the transition state for diffusion of H into the Al-terminated θ-CuAl2(001) surface (H at 1.4 at./nm², between its strongest binding sites 0 to 2.15 Å and 2.15 to 5 Å under the surface) was studied in rev-vdW-DF2, where its Δr_max (host atoms) equals 0.26 Å and its host-lattice distortion energy E_dist equals 0.37 eV.

the transition state for diffusion of N into the Mo(111) surface (the most weakly bound atom of an adsorbed layer of 9.7 N atoms/nm² (5 per cell), with the others left on the surface, between its most stable site on the surface and that up to 2.15 Å deep) was studied in rev-vdW-DF2 (remark: the layer reconstructs the surface, and other reconstructions may be lower; a whole plane shifted sideways, so it may depend on the slab's size; the saddle leads to a state with another adatom moved), where its largest N-induced displacement of a host atom (all N atoms in the cell combined) equals 1.99 Å and its host deformation energy E_def (per cell, all N atoms combined) equals 5.30 eV.